According to rev-vdW-DF2, the reaction IrH(PF3)4(g) + 23/2 H2(g) → Ir(s) + 4 PH3(g) + 12 HF(g) (remark: this method missed its lab check, putting depositions too far uphill) has a ΔE_elec of reaction of 7.60 eV, a reaction Gibbs energy at 200 °C with all gaseous species at partial pressures of 1 bar of 4.73 eV, a reaction Gibbs energy at 300 °C with all gaseous species at partial pressures of 1 bar of 3.98 eV and a reaction Gibbs energy at 400 °C with all gaseous species at partial pressures of 1 bar of 3.25 eV.

At the ωB97M-V//ωB97X-D3(BJ) level, the gas-phase reaction HfCpCl3 + Si(OH)(OSiH3)3 → Hf(OSi(OSiH3)3)Cl3 + CpH (second reactant: a molecular model of a lone silanol; surface modeled: silica) (remark: not checked against measurements; another of the model's groups binds in the highest saddle, which may lie too low) shows an enthalpy of the singlet transition state relative to the separated reactants at 298 K of 46.7 kJ mol⁻¹.